Compound  Case  Functional  Remark  Result
H interstitial in amorphous Ga-Zn-O (Ga:Zn = 2:1)  mean value for oxygen sites that each bond to 2 gallium atoms  r²SCAN  a learned potential made the glass; not checked against measurements  energy relative to the average O site (charge +1) -0.36 eV
missing oxygen atom in amorphous In-Ga-Zn oxide with In, Ga and Zn in the atomic ratio 1:3:2  averaged over the O sites of 2 Ga + 1 Zn type  r²SCAN  a learned potential made the glass; not checked against measurements  energy relative to the average O site (charge +2) 0.18 eV
missing oxygen atom in amorphous In-Ga-Zn oxide with In, Ga and Zn in the atomic ratio 3:1:2  mean value for oxygen sites that each bond to 3 indium atoms  r²SCAN  a learned potential made the glass; not checked against measurements  energy relative to the average O site (charge +2) -0.10 eV
hydrogen interstitial defect in amorphous In-Ga-Zn oxide of metal composition In:Ga:Zn = 2:1:1  averaged over the O sites of 1 In + 3 Zn type  r²SCAN  a learned potential made the glass; not checked against measurements  energy relative to the average O site (charge +1) -0.08 eV
interstitial H in amorphous In-Zn oxide (In:Zn = 5:1)  mean over O sites bonded to 3 In + 1 Zn  r²SCAN  a learned potential made the glass; not checked against measurements  energy relative to the average O site (charge +1) 0.02 eV
hydrogen interstitial defect in amorphous In-Ga-Zn oxide of metal composition In:Ga:Zn = 1:1:2  averaged over the O sites of 3 In + 1 Zn type  r²SCAN  a learned potential made the glass; not checked against measurements  energy relative to the average O site (charge +1) 0.14 eV
hydrogen interstitial defect in amorphous In-Ga-Zn oxide of metal composition In:Ga:Zn = 2:2:1  mean value for oxygen sites that each bond to 3 indium atoms  r²SCAN  a learned potential made the glass; not checked against measurements  energy relative to the average O site (charge +1) -0.22 eV
oxygen vacancy in amorphous Ga–Zn–O (Ga:Zn = 1:2)  averaged over the O sites of 1 Ga + 2 Zn type  r²SCAN  a learned potential made the glass; not checked against measurements  energy relative to the average O site (charge +2) -0.13 eV
interstitial H in amorphous In-Ga-Zn oxide (In:Ga:Zn = 4:1:1)  mean over O sites bonded to 2 In + 2 Ga  r²SCAN  a learned potential made the glass; not checked against measurements  energy relative to the average O site (charge +1) 0.34 eV
an O vacancy in amorphous In-Ga-Zn oxide (In:Ga:Zn = 5:1:6)  mean over O sites bonded to 3 In + 1 Zn  r²SCAN  a learned potential made the glass; not checked against measurements  energy relative to the average O site (charge +2) -0.02 eV
missing oxygen atom in amorphous In-Ga-Zn oxide with In, Ga and Zn in the atomic ratio 2:1:3  averaged over the O sites of 2 In + 1 Ga type  r²SCAN  a learned potential made the glass; not checked against measurements  energy relative to the average O site (charge +2) -0.08 eV
interstitial hydrogen in low-density amorphous InGaZnO$_4$ (5.24 g/cm³)  averaged over the O sites of 1 In + 2 Ga type  r²SCAN  a learned potential made the glass; not checked against measurements  energy relative to the average O site (charge +1) 0.16 eV
hydrogen interstitial defect in amorphous In-Ga-Zn oxide of metal composition In:Ga:Zn = 2:3:1  mean value for oxygen sites that each bond to 3 indium atoms  r²SCAN  a learned potential made the glass; not checked against measurements  energy relative to the average O site (charge +1) -0.32 eV
an O vacancy in amorphous In-Ga oxide (In:Ga = 1:2)  mean over O sites bonded to 2 Ga  r²SCAN  a learned potential made the glass; not checked against measurements  energy relative to the average O site (charge +2) -0.40 eV
H interstitial in amorphous Ga-Zn-O (Ga:Zn = 1:5)  mean value for oxygen sites that each bond to 3 zinc atoms  r²SCAN  a learned potential made the glass; not checked against measurements  energy relative to the average O site (charge +1) -0.49 eV
hydrogen interstitial defect in amorphous In-Ga-Zn oxide of metal composition In:Ga:Zn = 1:2:1  averaged over the O sites of 3 In + 1 Zn type  r²SCAN  a learned potential made the glass; not checked against measurements  energy relative to the average O site (charge +1) -0.06 eV
missing oxygen atom in amorphous In-Ga-Zn oxide with In, Ga and Zn in the atomic ratio 1:4:1  averaged over the O sites of 3 Ga + 1 Zn type  r²SCAN  a learned potential made the glass; not checked against measurements  energy relative to the average O site (charge +2) -0.30 eV
oxygen vacancy in amorphous In–Zn–O (In:Zn = 1:1)  mean value for oxygen sites that each bond to 3 indium atoms  r²SCAN  a learned potential made the glass; not checked against measurements  energy relative to the average O site (charge +2) 0.09 eV
missing oxygen atom in amorphous In-Ga-Zn oxide with In, Ga and Zn in the atomic ratio 10:1:1  averaged over the O sites of 2 In + 1 Zn type  r²SCAN  a learned potential made the glass; not checked against measurements  energy relative to the average O site (charge +2) 0.04 eV
H interstitial in amorphous In-Ga-O (In:Ga = 1:1)  averaged over the O sites of 1 In + 3 Ga type  r²SCAN  a learned potential made the glass; not checked against measurements  energy relative to the average O site (charge +1) 0.21 eV
missing oxygen atom in amorphous In-Ga-Zn oxide with In, Ga and Zn in the atomic ratio 3:2:1  averaged over the O sites of 2 In + 1 Ga type  r²SCAN  a learned potential made the glass; not checked against measurements  energy relative to the average O site (charge +2) 0.00 eV
H interstitial in amorphous Ga-Zn-O (Ga:Zn = 1:1)  mean value for oxygen sites that each bond to 3 zinc atoms  r²SCAN  a learned potential made the glass; not checked against measurements  energy relative to the average O site (charge +1) -0.63 eV
missing oxygen atom in amorphous In-Ga-Zn oxide with In, Ga and Zn in the atomic ratio 2:1:2  averaged over the O sites of 3 In + 1 Ga type  r²SCAN  a learned potential made the glass; not checked against measurements  energy relative to the average O site (charge +2) -0.10 eV
missing oxygen atom in amorphous In-Ga-Zn oxide with In, Ga and Zn in the atomic ratio 1:3:6  averaged over the O sites of 2 In + 2 Zn type  r²SCAN  a learned potential made the glass; not checked against measurements  energy relative to the average O site (charge +2) -0.17 eV
missing oxygen atom in amorphous In-Ga-Zn oxide with In, Ga and Zn in the atomic ratio 3:1:1  averaged over the O sites of 1 In + 2 Zn type  r²SCAN  a learned potential made the glass; not checked against measurements  energy relative to the average O site (charge +2) -0.14 eV
missing oxygen atom in amorphous In-Ga-Zn oxide with In, Ga and Zn in the atomic ratio 4:2:3  averaged over the O sites of 3 In + 1 Zn type  r²SCAN  a learned potential made the glass; not checked against measurements  energy relative to the average O site (charge +2) 0.01 eV
H_i in amorphous Ga$_2$O$_3$  mean value for oxygen sites that each bond to 4 gallium atoms  r²SCAN  a learned potential made the glass; not checked against measurements  energy relative to the average O site (charge +1) 0.22 eV
an O vacancy in amorphous In-Ga-Zn oxide (In:Ga:Zn = 1:1:4)  mean over O sites bonded to 1 Ga + 2 Zn  r²SCAN  a learned potential made the glass; not checked against measurements  energy relative to the average O site (charge +2) 0.07 eV
H interstitial in amorphous In-Zn-O (In:Zn = 2:1)  averaged over the O sites of 2 In + 2 Zn type  r²SCAN  a learned potential made the glass; not checked against measurements  energy relative to the average O site (charge +1) -0.01 eV
oxygen vacancy in amorphous In–Ga–O (In:Ga = 1:5)  mean value for oxygen sites that each bond to 2 gallium atoms  r²SCAN  a learned potential made the glass; not checked against measurements  energy relative to the average O site (charge +2) -0.37 eV
oxygen vacancy in amorphous In–Zn–O (In:Zn = 1:5)  averaged over the O sites of 2 In + 2 Zn type  r²SCAN  a learned potential made the glass; not checked against measurements  energy relative to the average O site (charge +2) 0.06 eV